| compound | space group | system | theory | remark | result |
|---|---|---|---|---|---|
| Pd | Fm-3m | interstitial P, most stable site, P next to 6 Pd, P taken from P2 gas | r2SCAN meta-GGA | not checked against measurements; run without spin, though r2SCAN would give the crystal moments | solution energy E_sol excluding zero-point energy -2.23 eV; solution energy E_sol including zero-point energy -2.18 eV |
| hydroxylated monoclinic HfO2(001), with 7.6 bridging OH per nm² | - | intact adsorbed N2O, coverage 0.95 per nm² | r2SCAN on r2SCAN+rVV10 geometries | - | adsorption-induced vacuum level shift ΔE_vac (relative to the surface without adsorbate) -0.31 eV |
| Cu | Fm-3m | Re randomly substituted for Cu, 2.9 per 100 lattice sites | DFT (PBEsol) | - | RMS atomic displacement from lattice sites 0.03 angstrom; ε₁,max over all cells, relative to the perfect crystal at equal volume, ±2 points 0.8 % |
| Ru(0001)/a-SiO2/Ru(0001) MIM structure with 1.1 added oxygen atoms per nm² | - | Si atom (bonded to 3 O at 1.65 to 1.67 Å and 1 N at 1.65 Å; bonded to the added N; 5.4 Å into the amorphous SiO2 from the electrode's outer plane) at N on O's site (4.4 Å into the amorphous SiO2 from the electrode's outer plane) in a stack | PBEsol ΔSCF on r2SCAN geometries | atoms' shifts narrowly missed their lab check; one small model of the interface; the oxide's binding energies are probably too high | Si 2p core-electron binding energy (CEBE) from the Fermi level, with one-line calibration to experiment 101.01 eV |
| AlN | - | complex of substitutional Sc on the Al site and substitutional Li on the Al site, charge -1, spin 1/2, about Cs symmetry | DD-PBE0 on HSE06 geometries | - | integrated spin density summed over all Al sites 0.00 electrons; integrated spin density summed over all Li sites 0.02 electrons; integrated spin density summed over all N sites 0.98 electrons; integrated spin density summed over all Sc sites 0.00 electrons |
| Pca2_1 Hf0.5Zr0.5O2(001) ferroelectric capacitor with Si-terminated CoSi2(001) electrodes under short-circuit boundary conditions | - | 8 cation planes thick, ordered alloy, fluorite-type CoSi2 strained to fit the film, abrupt single-domain model, polarization counted from cubic fluorite, with 1/2 H added for each outermost cation at its top interface, polarized away from the top interface | LDA on r2SCAN+rVV10 geometries | not checked against measurements; the electrode is strained by up to 5.1% | E⊥ in the film (normal to the film plane, negative if opposing P) 1.0 MV/cm |
| uncovered (110) face of molybdenum | - | Al atom (in C3H11AlN; bonded to 2 H and N, and to 3 Mo of the surface) of reacted AlH3(NMe3) (split into C3H11AlN (on Mo) and H (on Mo)), coverage 0.89 per nm² | r2SCAN ΔSCF on r2SCAN+rVV10 geometries | its lab check passed, but had no case like this; its calibration, in a metal, may not carry over; other products may be lower | EB(Al 2p3/2) (EF = 0, calibrated to one experimental line) 72.94 eV |
| uncovered (111) face of rhodium | - | gain peak (mostly the wag of NH2 bonded to N and Rh) in the infrared difference spectrum (after less before, reacting groups only, field normal to the surface, 20 cm-1 line width) of the step N2H4 → NHNH2* + H* (N2H4 dissociates at a bond to H), 1.0 nm² cell | r2SCAN+rVV10 | not checked against measurements; the product may have lower forms | integrated absorption intensity A gained per cell, as for one IR line of equal height 24 km/mol |
| wurtzite GaN | P63mc | Be on Ga's site next to Zn on Ga's site, charge -1, spin 1/2, about C1 symmetry, nucleus: N with 1 Be at 1.81 Å, 2 Ga at 1.95 to 1.96 Å and 1 Zn at 2.30 Å, with the most spin | r2SCAN on HSE06 geometries | - | ¹⁴N quadrupole coupling constant e²qQ/h 4.02 MHz; atomic spin population (Voronoi partitioning) 0.593 electrons |
| α-cristobalite SiO2(101) with 4.9 single silanols per nm² | - | band of the O-H stretch of weakly hydrogen-bonded OH bonded to Si (one mode per cell) at the reacting site after the step O-H* + Hf(MeCp)2Me(OMe) → O-Hf(MeCp)2Me* + MeOH, 1.6 nm² cell | r2SCAN+rVV10 | such values missed their lab check in r2SCAN+rVV10; the product may have lower forms; rough for a hydrogen-bonded group | anharmonic wavenumber ν̃_anh (Morse approximation) 3544 cm-1 |
| clean 2×1-reconstructed Si(001) surface | - | band of the antisymmetric deformation of SiH3 bonded to Si (2 modes per cell) at the reacting site after the step SiH4(g) → SiH3* + H* (at the two atoms of one dimer (bare Si and bare Si)), 2.4 nm² cell | DFT (PBEsol) | not checked against measurements; the product may have lower forms | IIR per cell (E ⊥ surface) 2.7 km/mol |
| polar orthorhombic (Pca21) HfO2 with Gd on 12.5% of the cation sites and F on 6.25% of the anion sites | - | stress-free, one quasi-random Hf28Gd4O60F4 cell | DFT-LDA | not checked against measurements | tr(ε∞)/3 4.95 |
| sphalerite (ZnS) | - | interstitial Mo, with the pure elements as reservoirs | r2SCAN with HSE06 band edges | a lower state may be missing; not checked against measurements | defect formation enthalpy with the Fermi energy at midgap 4.39 eV; q minimizing the formation energy E_f(q) at EF = Eg/2 above the VBM 1 e |
| InAl3As4 | P-43m | interstitial Ti, an ordered alloy, with the pure elements as reservoirs | rev-vdW-DF2 with HSE06 band edges | a lower state may be missing; not checked against measurements | defect formation enthalpy with the Fermi energy at midgap 1.75 eV; q minimizing the formation energy E_f(q) at EF = Eg/2 above the VBM 1 e |
| Al substituting for W at the (103)[010] symmetric tilt grain boundary in C11b WSi2 | - | one solute atom per 1.00 nm² | r2SCAN meta-GGA | not checked against measurements | ΔE_seg,surf vs substitutional site in bulk WSi2, most stable site on either fracture surface, negative if bound -3.48 eV |
| a-InGaO (In:Ga = 1:2) | - | O atom (neighbours Ga at 1.88 Å (which has 4 O), Ga at 1.93 Å (4 O), In at 2.12 Å (6 O); 2.1 Å from the defect) at an O vacancy (charge +2; the missing O was bonded to 3 In and 1 Ga; nearest metals Ga at 2.3 Å, In at 2.3 Å, In at 2.4 Å, In at 2.7 Å and Ga at 2.9 Å) | LAK ΔSCF on r2SCAN geometries | not checked against measurements; a learned potential made the glass; without the cell's charged background, about 0.2 eV higher per unit of positive charge | O 1s binding energy relative to the average for oxygen in the defect-free film 0.62 eV |